{"formula": "bare NiAl (110) substrate", "case": "surface Al atom (bonded to 6 Ni and 2 Al, and to N of the adsorbate; 0.2 Å above the adsorbate-free surface's top heavy atom) beside intact adsorbed pyridine, coverage 1.08 per nm²", "xc": "r2SCAN+rVV10", "shortest bond length Al-Ni [Å]": 2.51, "longest bond length Al-Ni [Å]": 2.72, "bond length Al-Al [Å]": 2.88, "bond length Al-N (to the adsorbate) [Å]": 2.08}